HSE06 predicts that a substitutional tungsten impurity at the hafnium site paired with a substitutional carbon impurity at the oxygen site in monoclinic HfO2 (P21/c) (charge +1, spin 1/2, on the O site with 4 Hf at a mean 2.20 Å, about C1 symmetry, nucleus: O with 1 W at 1.96 Å and 2 Hf at 2.15 to 2.16 Å, 2.62 Å from the atom with the most spin) (remark: this charge is never the stable one) has an oxygen-17 hyperfine interaction tensor eigenvalue closest to zero of -4.58 MHz, a ¹⁷O HFC principal value A_ii (second largest in magnitude) of -5.95 MHz, a ¹⁷O HFC principal value A_ii (greatest in magnitude) of -20.6 MHz and a core-polarization contribution to the ¹⁷O isotropic hyperfine coupling constant of 3.73 MHz.

HSE06 predicts that interstitial Mo in alpha-Al2O3 (R-3c) (charge +2, spin 1, about S6 symmetry, nucleus: O with 4 Al at 1.81 to 1.98 Å, 4.47 Å from the atom with the most spin, mean of 6 alike) has an oxygen-17 hyperfine interaction tensor eigenvalue closest to zero of -0.08 MHz, a ¹⁷O HFC principal value A_ii (second largest in magnitude) of -0.10 MHz, a ¹⁷O HFC principal value A_ii (greatest in magnitude) of -0.58 MHz and a core-polarization contribution to the ¹⁷O isotropic hyperfine coupling constant of 0.04 MHz.

HSE06 predicts that Mg on Zr's site next to N on O's site in monoclinic ZrO2 (P21/c) (charge +2, spin 1/2, on the O site with 3 Zr at a mean 2.09 Å, about C1 symmetry, nucleus: O with 1 N at 1.31 Å and 2 Zr at 2.17 to 2.47 Å, 1.31 Å from the atom with the most spin) has an oxygen-17 hyperfine interaction tensor eigenvalue closest to zero of 15.7 MHz, a ¹⁷O HFC principal value A_ii (second largest in magnitude) of 17.4 MHz, a ¹⁷O HFC principal value A_ii (greatest in magnitude) of -96.9 MHz and a core-polarization contribution to the ¹⁷O isotropic hyperfine coupling constant of 29.9 MHz.